Calculated properties

At the HISS level, an O vacancy near the interface of amorphous Al2O3 on β-Ga2O3(-201) (5.0 Å into the amorphous Al2O3 from interface 1, at a site bonded to 3 Al) (remark: one site in one model; a lower structure may be missing; the same calculation in HSE06 missed its lab check) shows a (+2/0) defect level above E_V of β-Ga₂O₃ of 5.27 eV.

According to transition-state theory on HSE06-D3(BJ)//r2SCAN+rVV10 with a CCSD(T) cluster correction, the etch step (*N)3Si(NH2) + HCl(g) → (*N)3SiCl + NH3(g) (HCl replacing NH2) on β-Si3N4(10-10) with 4.5 NH2 and 4.5 NH per nm² (1.32 nm² cell) (remark: r2SCAN+rVV10 missed its lab check on barriers; a higher saddle may lie on the way; a lower path may exist; a proton is already shared or passed in the adsorbed state; the saddle covers only a later part of the step) has a log10(k/s⁻¹) for barrier crossing from the adsorbed state at 25 °C of -12.2, a log10(k/s⁻¹) for barrier crossing from the adsorbed state at 250 °C of -1.6 and a log10(k/s⁻¹) for barrier crossing from the adsorbed state at 600 °C of 4.1.